First-principles data

H/Ru(0001) (1 ML, fcc hollow), reacted CH3 (turned into CH4 (with H from the slab, with no bond to the surface)), θ = 0.99 nm⁻²; r²SCAN on r²SCAN+rVV10 geometries (remark: other products may be lower); electron work function (EWF) with adsorbate: 4.96 eV
Mo(110)-(2×1) with 0.5 ML of O in threefold hollow sites, reacted BCl3 (split into BCl2 (on Mo and O) and Cl (on Mo)), θ = 0.89 nm⁻²; r²SCAN on r²SCAN+rVV10 geometries (remark: other products may be lower); electron work function (EWF) with adsorbate: 4.93 eV
Ir(111)-(2×2)-O (θ = 1/4, fcc sites), intact adsorbed pyridine, θ = 0.98 nm⁻²; r²SCAN on r²SCAN+rVV10 geometries (remark: at best metastable, as a reacted form is lower); electron work function (EWF) with adsorbate: 4.18 eV